First-principles data

DFT (r2SCAN) predicts that a crystalline NbZr gate on a-Al2O3, interfacial oxygen 7 nm⁻² (remark: a learned potential made the glass) has a vacuum work function of the separated metal slab of 3.385 eV and a work of separation with slabs frozen at the interface geometry of 1.907 J/m^2.
r2SCAN+rVV10 gives P21/m HfSe3(001) on Fd-3m Si(110) a work of separation of 1.73 J/m^2, a d_min (film–substrate) of 2.24 Å and an interfacial dipole energy of -0.01 eV.
hybrid DFT (HSE06) predicts that Y in place of Pt at the interface of PtSi(110) on Si(111) (1.3×10¹⁴ per cm²) (remark: another sort of site lies lower; a lone dopant may differ; an idealized interface; the same calculation in r2SCAN failed its lab check) has an energy of the dopant on an interfacial Si site with respect to the main interface site of -0.56 eV, an energy for Pt-site substitution in the second PtSi atomic layer with respect to the main interfacial site of 0.00 eV and an energy for Pt-site substitution in the PtSi interior with respect to the main interfacial site of 1.87 eV.
r2SCAN+rVV10 with HSE06 band edges predicts that R-3m HgIn(11-20) on F-43m BP(100) (remark: this method failed a lab check: a barrier's change between two metals on one substrate) has an n-type Schottky barrier of 1.18 eV and a p-type Schottky barrier of 0.78 eV.
a dielectric-dependent hybrid + spin-orbit coupling predicts that the β-Al0.25In0.25Ga1.5O3/β-(Al0.375Ga0.625)2O3 interface on a (010) β-(Al0.375Ga0.625)2O3 substrate (remark: this method failed a lab check: barrier for holes) has a valence band offset of the first layer with respect to the second layer of 0.040 eV.
DFT (r2SCAN) gives HfC on top of Ga2AsP(001) an interfacial energy of 0.73 J/m^2.
r2SCAN+rVV10 with HSE06 band edges predicts that monoclinic As2Te3(001) grown on orthorhombic YF3(111) has a valence band offset of the film with respect to the substrate of 5.12 eV and a conduction band offset of the film with respect to the substrate of -4.53 eV.
r2SCAN+rVV10 predicts that a tetragonal Sr2Nb5O9(001)/trigonal Pr2O2S(0001) junction (remark: this method failed a lab check: work of separation) has a work of separation of 1.09 J/m^2.
r2SCAN+rVV10 predicts that a cubic Ni(111)/orthorhombic GeS(100) junction has a d_min (film–substrate) of 2.29 Å and an interfacial dipole energy of 0.82 eV.
r2SCAN+rVV10 predicts that a SiO2(101) (P4_12_12)/trigonal AlPO4(0001) junction has a d_min (film–substrate) of 1.61 Å and an interfacial dipole energy of -2.23 eV.
r2SCAN+rVV10 gives the Co(0001)/Mg2SiO4(100) interface (remark: this method failed a lab check: a work of adhesion's change between two substrates) a work of separation of 1.20 J/m^2, a work of adhesion Wad (at most 2γ_metal) of 1.20 J/m^2 and a Young's contact angle of 122 °.
r2SCAN+rVV10 gives a cubic NbO(100)/cubic LaPd3(100) junction a work of separation of 4.32 J/m^2, a d_min (film–substrate) of 2.41 Å and a CPD of -1.48 eV.